First-principles data

Crystal & Space group & Case & Method & Change in volume [%] \\
\hline
tetragonal PbTiO3 & P4mm, tetragonal & at 10 GPa & PBEsol & -8.043 \\
cadmium thiogallate (CdGa2S4) & - & at 1.5 GPa & PBEsol & -3.325 \\
hexagonal close-packed Ti & - & at 9 GPa & PBEsol & -6.479 \\
wurtzite AlN & P63mc & at 2 GPa & PBEsol & -0.970 \\
hexagonal close-packed Lu & - & at 2 GPa & PBEsol & -3.617 \\
PtS & P42/mmc & at 12 GPa & PBEsol & -7.233 \\
gamma-TiAl & P4/mmm, tetragonal & at 6 GPa & PBEsol & -4.459 \\
CdHgS2 & P3m1, trigonal & at 6 GPa & PBEsol & -7.817 \\
delafossite CuAlO2 & R-3m, rhombohedral & at 16 GPa & PBEsol & -7.559 \\
Zn2STe & P3m1, trigonal & at 1 GPa & PBEsol & -1.595 \\
LiPN2 & I-42d & at 15 GPa & PBEsol & -8.598 \\
wurtzite ZnTe & P63mc & at 6 GPa & PBEsol & -9.155 \\